DFT results

r²SCAN predicts that orthorhombic Nb2TiVO8 (space group No. 65) has a density ρ of 5.142 g cm⁻³, a mean nearest-neighbor separation of 1.984 angstrom, a cell length a of 6.581 angstrom, a b of 6.679 angstrom, a lattice constant c of 6.063 angstrom and an average nearest-neighbor distance at the 6-coordinate Nb site of 2.004 angstrom.

HSE gives monoclinic CaSn2O5 (space group No. 15) a density ρ of 5.249 g cm⁻³, a mean nearest-neighbor separation of 2.001 angstrom, a cell length a of 6.955 angstrom, a b of 9.462 angstrom, a lattice constant c of 7.503 angstrom and a β (conventional cell) of 113.6 °.